CdKO2Tl [I4mm]
functional: PBEsol
cell volume per atom: 21 Å3/atom

OsAl2 [Pnma]
functional: HSE06
density of states within about 0.4 eV of the Fermi energy: 0.222 states/eV per atom

TeTi3 [Cmcm]
functional: PBEsol
density of states within about 0.4 eV of the Fermi energy: 1.004 states/eV per atom

GaNiV6 [P-4m2], 2 + 2 superlattice
functional: PBEsol
density of states within about 0.4 eV of the Fermi energy: 1.262 states/eV per atom

Mg4S2SeTe [P-4m2]
functional: DD-RSH-CAM
computed band gap: 3.0 eV

Zn2HfSnO6 [R3], 1 + 1 superlattice
functional: HSE06
remark: doubtful: two programs disagree under PBEsol
c-axis lattice parameter: 14.20 angstrom

ordered InBr0.5Cl0.5 [P4/mmm], 1 + 1 superlattice
functional: HSE06
me*: 0.34 m_0

CoMn2RhZn4 [P4/mmm], 1 + 1 superlattice
functional: PBEsol
cell volume per atom: 13 Å3/atom

Fe2Li2NbSn2Ta [P-4m2], 1 + 1 superlattice
functional: mBJ
harmonic mean of the directional hole effective masses: 0.924 m_0

GaNi3Te2, 2D sheet
functional: r²SCAN+rVV10
work function Φ: 4.4 eV

CoSn2 [I4/mcm]
functional: r²SCAN
formation energy: 0.1 eV per atom

Ag2AlGaO4 [R-3m], 1 + 1 superlattice
functional: optB86b-vdW
remark: doubtful
harmonic mean of the directional hole effective masses: 0.757 m_0

BaCuGe2 [Cmcm]
functional: PET-MAD-S 1.6 (machine-learned potential)
cell volume per atom: 22 Å3/atom

HfSc2Tl [P4/mmm]
functional: PBEsol
cell volume per atom: 22 Å3/atom

GaNb3PtTa3 [R3], 1 + 1 superlattice
functional: PET-OMAD-S (machine-learned potential)
θD from the mean sound velocity: 306.4 K

SrCaMg4In2O2 [P4/mmm], 1 + 1 superlattice
functional: PBEsol
cell volume per atom: 19 Å3/atom

MnNNi [P21212], 2 + 2 superlattice
functional: PBEsol
mean bond length at the Ni site for 3-fold coordination: 1.930 angstrom

AlNb2Ru4Ti [P4/mmm], 1 + 1 superlattice
functional: r²SCAN
cell volume per atom: 15 Å3/atom

MgPt2Ta [P4/mmm]
functional: OFR2
cell volume per atom: 16 Å3/atom

Ga7MgSr2 [P-4m2]
functional: r²SCAN
cell volume per atom: 21 Å3/atom

ordered Hf0.5Ti0.5Cr2 [Pmma], 2 + 2 superlattice
functional: HSE06
θD from the mean sound velocity: 402.6 K

AsGaSiTe, 2D sheet, two layers, turned 180°, Te over As
functional: r²SCAN+D3(BJ)
remark: doubtful
electron affinity (EA): 4.6 eV

As2CoMo [P63/mmc]
functional: MACE-MPA-0 (machine-learned potential)
elastic stiffness c44: 126.3 GPa
Poisson's ratio (Hill): 0.289
longitudinal acoustic velocity (polycrystalline average): 5.967 km/s
transverse wave speed cT in a polycrystalline solid: 3.252 km/s
θD from the mean sound velocity: 437.0 K

A15 Cr3Pt
functional: PBEsol+DMFT
largest local d moment surviving at long times in the paramagnet: 0.569 μ_B
largest instantaneous d-shell magnetic moment: 2.119 μ_B
quasi-particle mass in units of the bare band mass: 1.584